{"formula": "BiAg2KCl6", "sg": "No. 146", "xc": "r2SCAN+rVV10", "average Bader charge of K [e]": 0.87, "average Bader charge of Ag [e]": 0.62, "average Bader charge of Bi [e]": 1.76, "average Bader charge of Cl [e]": -0.64}
{"formula": "La3BiS2", "sg": "P-3m1", "xc": "r2SCAN+rVV10", "average Bader charge of La [e]": 1.55, "average Bader charge of Bi [e]": -1.53, "average Bader charge of S [e]": -1.56}
{"formula": "CaAg2Cs3Cl9", "sg": "No. 164", "xc": "r2SCAN+rVV10", "average Bader charge of Cs [e]": 0.88, "average Bader charge of Ag [e]": 0.85, "average Bader charge of Ca [e]": 1.57, "average Bader charge of Cl [e]": -0.66}
{"formula": "ZnRh5Y2Ge2", "sg": "No. 127", "xc": "r2SCAN meta-GGA", "average Bader charge of Y [e]": 1.73, "average Bader charge of Rh [e]": -0.76, "average Bader charge of Zn [e]": 0.24, "average Bader charge of Ge [e]": 0.05}
{"formula": "Rh4Fe3Ti", "sg": "No. 123", "xc": "r2SCAN meta-GGA", "average Bader charge of Ti [e]": 1.53, "average Bader charge of Fe [e]": 0.62, "average Bader charge of Rh [e]": -0.85}
{"formula": "Y2Ni2Si", "sg": "C2/c", "xc": "r2SCAN meta-GGA", "average Bader charge of Y [e]": 1.55, "average Bader charge of Ni [e]": -1.09, "average Bader charge of Si [e]": -0.92}
{"formula": "Ni3NbMg2Sb3", "sg": "No. 9", "xc": "r2SCAN meta-GGA", "average Bader charge of Mg [e]": 1.62, "average Bader charge of Nb [e]": 1.21, "average Bader charge of Ni [e]": -0.86, "average Bader charge of Sb [e]": -0.62}
{"formula": "Y6Ge2BiSe3", "sg": "No. 12", "xc": "r2SCAN+rVV10", "average Bader charge of Y [e]": 1.74, "average Bader charge of Ge [e]": -2.12, "average Bader charge of Bi [e]": -1.69, "average Bader charge of Se [e]": -1.51}
{"formula": "Rh4SmB4", "sg": "No. 137", "xc": "r2SCAN meta-GGA", "average Bader charge of Sm [e]": 1.71, "average Bader charge of Rh [e]": -0.31, "average Bader charge of B [e]": -0.12}
{"formula": "InTl4Rb3I8", "sg": "No. 166", "xc": "r2SCAN+rVV10", "average Bader charge of Rb [e]": 0.81, "average Bader charge of Tl [e]": 0.60, "average Bader charge of In [e]": 0.64, "average Bader charge of I [e]": -0.68}
{"formula": "BiAu4Sb3", "sg": "No. 221", "xc": "r2SCAN meta-GGA", "average Bader charge of Au [e]": -0.57, "average Bader charge of Bi [e]": 0.67, "average Bader charge of Sb [e]": 0.53}
{"formula": "Zr4Ni", "sg": "C2/m", "xc": "r2SCAN meta-GGA", "average Bader charge of Zr [e]": 0.40, "average Bader charge of Ni [e]": -1.61}
{"formula": "Ba6RhO2", "sg": "C2/m", "xc": "r2SCAN+rVV10", "average Bader charge of Ba [e]": 0.80, "average Bader charge of Rh [e]": -1.88, "average Bader charge of O [e]": -1.47}
{"formula": "ordered ZnSe0.25S0.75", "sg": "No. 215", "xc": "r2SCAN meta-GGA", "average Bader charge of Zn [e]": 0.93, "average Bader charge of Se [e]": -0.84, "average Bader charge of S [e]": -0.96}
{"formula": "Al3Ga2Zr", "sg": "No. 15", "xc": "r2SCAN meta-GGA", "average Bader charge of Zr [e]": 1.07, "average Bader charge of Ga [e]": -1.03, "average Bader charge of Al [e]": 0.33}
{"formula": "Sn2Ru2SrB", "sg": "No. 123", "xc": "r2SCAN meta-GGA", "average Bader charge of Sr [e]": 1.35, "average Bader charge of Ru [e]": -0.47, "average Bader charge of Sn [e]": -0.07, "average Bader charge of B [e]": -0.27}
{"formula": "Ti2CaO5", "sg": "No. 63", "xc": "r2SCAN meta-GGA", "average Bader charge of Ca [e]": 1.57, "average Bader charge of Ti [e]": 2.32, "average Bader charge of O [e]": -1.24}
{"formula": "NbFr5S4Cl2", "sg": "No. 38", "xc": "r2SCAN+rVV10", "average Bader charge of Fr [e]": 0.84, "average Bader charge of Nb [e]": 1.95, "average Bader charge of S [e]": -1.11, "average Bader charge of Cl [e]": -0.86}
{"formula": "TaFe4Al3", "sg": "P4/mmm", "xc": "r2SCAN meta-GGA", "average Bader charge of Ta [e]": 0.92, "average Bader charge of Fe [e]": -1.34, "average Bader charge of Al [e]": 1.48}
{"formula": "NaI", "sg": "No. 225", "xc": "r2SCAN+rVV10", "average Bader charge of Na [e]": 0.87, "average Bader charge of I [e]": -0.87}
{"formula": "Li2ClF", "sg": "P4/nmm", "xc": "r2SCAN meta-GGA", "average Bader charge of Li [e]": 0.91, "average Bader charge of Cl [e]": -0.90, "average Bader charge of F [e]": -0.93}
{"formula": "Pt5SnSi", "sg": "P4/mmm", "xc": "r2SCAN meta-GGA", "average Bader charge of Pt [e]": -0.57, "average Bader charge of Sn [e]": 1.23, "average Bader charge of Si [e]": 1.63}
{"formula": "SnPb2CaSe4", "sg": "No. 10", "xc": "r2SCAN+rVV10", "average Bader charge of Ca [e]": 1.49, "average Bader charge of Pb [e]": 0.95, "average Bader charge of Sn [e]": 0.95, "average Bader charge of Se [e]": -1.08}
{"formula": "PtPdS2", "sg": "No. 47", "xc": "r2SCAN meta-GGA", "average Bader charge of Pd [e]": 0.39, "average Bader charge of Pt [e]": 0.32, "average Bader charge of S [e]": -0.36}
{"formula": "ordered Sn0.5Ge0.5S", "sg": "No. 25", "xc": "r2SCAN meta-GGA", "average Bader charge of Sn [e]": 1.07, "average Bader charge of Ge [e]": 0.84, "average Bader charge of S [e]": -0.95}
{"formula": "Pt3TaMg2Sb3", "sg": "No. 9", "xc": "r2SCAN meta-GGA", "average Bader charge of Mg [e]": 1.65, "average Bader charge of Ta [e]": 1.61, "average Bader charge of Pt [e]": -1.68, "average Bader charge of Sb [e]": 0.05}
{"formula": "CuCo4", "sg": "No. 87", "xc": "r2SCAN meta-GGA", "average Bader charge of Co [e]": 0.04, "average Bader charge of Cu [e]": -0.14}
{"formula": "BaSrHfNbO6", "sg": "F-43m", "xc": "r2SCAN meta-GGA", "average Bader charge of Ba [e]": 1.56, "average Bader charge of Sr [e]": 1.64, "average Bader charge of Hf [e]": 2.58, "average Bader charge of Nb [e]": 2.58, "average Bader charge of O [e]": -1.39}
{"formula": "CdRb6O4", "sg": "No. 186", "xc": "r2SCAN meta-GGA", "average Bader charge of Rb [e]": 0.78, "average Bader charge of Cd [e]": 1.01, "average Bader charge of O [e]": -1.42}
{"formula": "Rb3FrAt4", "sg": "No. 65", "xc": "r2SCAN+rVV10", "average Bader charge of Fr [e]": 0.78, "average Bader charge of Rb [e]": 0.81, "average Bader charge of At [e]": -0.81}
{"formula": "NbK2Si6O15", "sg": "No. 2", "xc": "r2SCAN meta-GGA", "average Bader charge of K [e]": 0.90, "average Bader charge of Nb [e]": 2.61, "average Bader charge of Si [e]": 3.34, "average Bader charge of O [e]": -1.63}
{"formula": "ordered Cs1.5Rb0.5NpTe3", "sg": "No. 12", "xc": "r2SCAN+rVV10", "average Bader charge of Cs [e]": 0.76, "average Bader charge of Rb [e]": 0.76, "average Bader charge of Np [e]": 1.73, "average Bader charge of Te [e]": -1.08}